Calculated properties

W(C6H6)2/H2O2 thermal ALD process for W on W(110), doses: 10 Pa for 2 s then 100 Pa for 10 s, with 5 s purges
functional: a mean-field microkinetic model on optB88-vdW//rev-vdW-DF2 (worse than guessing on published processes)
remark: this model missed its lab check; the model has no sink for the precursor's carbon, so any that stays limits growth; saturation is unsure, as dense layers rebuild the surface; no growth of W, with solid W17O47 favoured; that may be false, as this functional puts deposition too far uphill; the lack of growth may be false, as a ligand can't leave in the model
net W growth per cycle (100 °C): 0.00 atoms/nm²
net W growth per cycle (200 °C): 0.00 atoms/nm²
net W growth per cycle (300 °C): 0.00 atoms/nm²